First-principles data

## Ti2PBi (P63/mmc), (11-20) surface, 5.4 Å film
r2SCAN+SOC results
work function Φ: 4.31 eV

## Co2Fe3Mn2, (110)-oriented film, ~11 Å thick, indexed on the ordered crystal's axes, outermost Co replaced by Pd
WC results
work function Φ: 4.49 eV

## WPtCu (P4/nmm), (100) surface, 5.5 Å film
r2SCAN+rVV10 results
work function Φ: 4.76 eV

## (110) tetragonal Ag5Au surface (No. 123), 6.1 Å slab
hybrid DFT (HSE06) results
remark: doubtful
work function Φ: 4.27 eV

## PtScMg, (001)-oriented film, ~8 Å thick, indexed on the ordered crystal's axes, outermost Sc replaced by Hf
MVS results
work function Φ: 3.88 eV

## (110) tetragonal Zn4NiMg5 surface (No. 123), 9.0 Å slab
WC results
remark: doubtful: the cells may differ in a second way, such as a distortion that only some of them made, so their differences needn't come from the stated change
work function Φ: 3.41 eV

## (101) tetragonal Al5Ni4Ru surface (No. 123), 11.4 Å slab
hybrid DFT (HSE06) results
work function Φ: 4.39 eV

## Au2Ag3, (0001) film, about 12 Å thick ({111} on the underlying cubic axes), with Cu for the outermost Ag
hybrid DFT (HSE06) results
remark: doubtful
work function Φ: 4.43 eV